Simulation summary

We ran r2SCAN+rVV10 on barium yttrium oxide (BaY<sub>2</sub>O<sub>2</sub>) in I4/mmm, no. 139 and found that its Y–O nearest-neighbor distance is 2.23 Å and its shortest Ba–Ba distance is 3.96 Å.
When HfCrIn<sub>5</sub> intermetallic in P4/mmm, no. 123 is calculated with DFT-r2SCAN, the Cr–In nearest-neighbor distance is 2.78 Å, the Hf–In nearest-neighbor distance is 3.16 Å and the shortest In–In distance is 3.16 Å.
When manganese palladium sulfide (Mn<sub>2</sub>Pd<sub>8</sub>S) in Immm, no. 71 is calculated with DFT-r2SCAN, the Pd–S nearest-neighbor distance is 2.29 Å, the shortest Pd–Pd distance is 2.71 Å and the Mn–Pd nearest-neighbor distance is 2.72 Å.
When Hf2MoZn2 in Cmmm is calculated with DFT-r2SCAN, the shortest Zn–Zn distance is 2.38 Å, the Hf–Zn nearest-neighbor distance is 2.81 Å and the Mo–Zn nearest-neighbor distance is 2.83 Å.
When C14H18O3 in P1 is calculated with r2SCAN+rVV10, the H–O nearest-neighbor distance is 0.98 Å, the C–H nearest-neighbor distance is 1.08 Å, the shortest C–C distance is 1.33 Å and the C–O nearest-neighbor distance is 1.42 Å.
We ran DFT-r2SCAN on ordered PbZr<sub>0.75</sub>Ti<sub>0.25</sub>O<sub>3</sub> in Pm, no. 6 and found that its Ti–O nearest-neighbor distance is 1.79 Å, its Zr–O nearest-neighbor distance is 2.01 Å and its Pb–O nearest-neighbor distance is 2.38 Å.
We ran DFT-r2SCAN on La<sub>6</sub>NiIr<sub>3</sub> intermetallic in P2<sub>1</sub>/m, no. 11 and found that its La–Ir nearest-neighbor distance is 2.80 Å and its La–Ni nearest-neighbor distance is 2.90 Å.
We ran r2SCAN+rVV10 on K2AgIrCl6 in R-3 and found that its Ir–Cl nearest-neighbor distance is 2.36 Å, its Ag–Cl nearest-neighbor distance is 2.67 Å and its K–Cl nearest-neighbor distance is 3.10 Å.
We ran r2SCAN+rVV10 on barium indium arsenide (Ba<sub>3</sub>InAs<sub>3</sub>) in Cmce, no. 64 and found that its In–As nearest-neighbor distance is 2.66 Å and its Ba–As nearest-neighbor distance is 3.28 Å.
We ran DFT-r2SCAN on Sr<sub>2</sub>Ca<sub>3</sub>Mg<sub>2</sub> intermetallic in Cmmm, no. 65 and found that its Ca–Mg nearest-neighbor distance is 3.41 Å, its Sr–Mg nearest-neighbor distance is 3.64 Å and its shortest Ca–Ca distance is 3.90 Å.
We ran DFT-r2SCAN on K<sub>3</sub>MoO<sub>4</sub>F in Pnma, no. 62 and found that its Mo–O nearest-neighbor distance is 1.77 Å and its K–F nearest-neighbor distance is 2.59 Å.
We ran r2SCAN+U on cobalt manganese vanadium oxide (Co<sub>3</sub>Mn<sub>3</sub>V<sub>2</sub>O<sub>16</sub>) in P1, no. 1 and found that its V–O nearest-neighbor distance is 1.73 Å, its Co–O nearest-neighbor distance is 1.83 Å and its Mn–O nearest-neighbor distance is 1.85 Å.
We ran DFT-r2SCAN on titanium tantalum boride (TiTa<sub>3</sub>B<sub>8</sub>) in P6/mmm, no. 191 and found that its shortest B–B distance is 1.78 Å, its Ti–B nearest-neighbor distance is 2.38 Å and its Ta–B nearest-neighbor distance is 2.42 Å.
We ran DFT-r2SCAN on DyPaN<sub>2</sub>Se in I4mm, no. 107 and found that its Pa–N nearest-neighbor distance is 2.17 Å, its Dy–N nearest-neighbor distance is 2.29 Å and its Dy–Se nearest-neighbor distance is 3.34 Å.
When C<sub>11</sub>H<sub>9</sub>ClN<sub>4</sub>OS<sub>2</sub> in P-1, no. 2 is calculated with r2SCAN+rVV10, the H–N nearest-neighbor distance is 1.04 Å, the C–H nearest-neighbor distance is 1.08 Å, the C–O nearest-neighbor distance is 1.24 Å, the C–N nearest-neighbor distance is 1.29 Å, the shortest C–C distance is 1.38 Å and the C–S nearest-neighbor distance is 1.72 Å.
We ran DFT-r2SCAN on barium platinum silicide (BaPt<sub>3</sub>Si) in P4mm, no. 99 and found that its Pt–Si nearest-neighbor distance is 2.35 Å and its Ba–Pt nearest-neighbor distance is 3.09 Å.
We ran r2SCAN+rVV10 on C<sub>14</sub>H<sub>8</sub>Cl<sub>2</sub>N<sub>4</sub>O<sub>2</sub> in C2/m, no. 12 and found that its C–H nearest-neighbor distance is 1.08 Å, its C–N nearest-neighbor distance is 1.32 Å, its C–O nearest-neighbor distance is 1.34 Å, its shortest C–C distance is 1.38 Å and its C–Cl nearest-neighbor distance is 1.73 Å.
When YMgGa in P63/mmc is calculated with DFT-r2SCAN, the Y–Ga nearest-neighbor distance is 2.88 Å and the shortest Mg–Mg distance is 3.07 Å.
We ran DFT-r2SCAN on Ca<sub>2</sub>ZnAl intermetallic in P4/mmm, no. 123 and found that its Ca–Zn nearest-neighbor distance is 3.15 Å and its Ca–Al nearest-neighbor distance is 3.24 Å.
When silver magnesium tin selenide (AgMg<sub>2</sub>SnSe<sub>4</sub>) in I-42m, no. 121 is calculated with r2SCAN+rVV10, the Mg–Se nearest-neighbor distance is 2.58 Å, the Ag–Se nearest-neighbor distance is 2.64 Å and the Sn–Se nearest-neighbor distance is 2.71 Å.
We ran DFT-r2SCAN on Hf<sub>2</sub>ZrIrAu<sub>2</sub>Ga<sub>3</sub> in Amm2, no. 38 and found that its Ir–Ga nearest-neighbor distance is 2.60 Å, its Au–Ga nearest-neighbor distance is 2.61 Å, its Hf–Ir nearest-neighbor distance is 2.73 Å and its Zr–Ir nearest-neighbor distance is 2.77 Å.
When zirconium platinum indium antimonide (Zr<sub>2</sub>Pt<sub>2</sub>InSb) in I-42d, no. 122 is calculated with DFT-r2SCAN, the Pt–Sb nearest-neighbor distance is 2.75 Å, the Zr–Pt nearest-neighbor distance is 2.75 Å and the Pt–In nearest-neighbor distance is 2.78 Å.
When SrRuSi in P4/nmm is calculated with DFT-r2SCAN, the Ru–Si nearest-neighbor distance is 2.37 Å and the Sr–Ru nearest-neighbor distance is 3.25 Å.
When Ag6ZnSb in P-1 is calculated with DFT-r2SCAN, the Ag–Zn nearest-neighbor distance is 2.69 Å, the shortest Ag–Ag distance is 2.74 Å and the Ag–Sb nearest-neighbor distance is 2.89 Å.
We ran DFT-r2SCAN on CoBa₃ON₂ in P4/mmm, tetragonal and found that its Co–N nearest-neighbor distance is 1.77 Å, its Ba–O nearest-neighbor distance is 2.67 Å and its Ba–N nearest-neighbor distance is 2.85 Å.
We ran r2SCAN+rVV10 on rubidium thallium technetium iodide (Rb<sub>2</sub>TlTcI<sub>8</sub>) in P2/m, no. 10 and found that its Tc–I nearest-neighbor distance is 2.73 Å, its Tl–I nearest-neighbor distance is 3.14 Å and its Rb–I nearest-neighbor distance is 3.58 Å.
We ran r2SCAN+rVV10 on Hg<sub>3</sub>PuS<sub>2</sub>Cl<sub>6</sub> in C2/m, no. 12 and found that its Hg–S nearest-neighbor distance is 2.41 Å and its Pu–Cl nearest-neighbor distance is 2.58 Å.
When CsCl-type LaTl in Pm-3m is calculated with DFT-r2SCAN, the La–Tl nearest-neighbor distance is 3.44 Å.
We ran DFT-r2SCAN on FeNi<sub>5</sub>Ir<sub>2</sub> intermetallic in Pbam, no. 55 and found that its shortest Ni–Ni distance is 2.53 Å, its Fe–Ir nearest-neighbor distance is 2.54 Å and its Ni–Ir nearest-neighbor distance is 2.54 Å.
When PtSiAs in Pbca, no. 61 is calculated with DFT-r2SCAN, the Pt–Si nearest-neighbor distance is 2.38 Å and the Si–As nearest-neighbor distance is 2.39 Å.
We ran r2SCAN+rVV10 on KCdGeP2 in P-1 and found that its Ge–P nearest-neighbor distance is 2.34 Å, its Cd–P nearest-neighbor distance is 2.55 Å and its K–P nearest-neighbor distance is 3.23 Å.
We ran DFT-r2SCAN on Fe<sub>2</sub>CoPt intermetallic in I4/mmm, no. 139 and found that its Fe–Co nearest-neighbor distance is 2.58 Å and its Fe–Pt nearest-neighbor distance is 2.58 Å.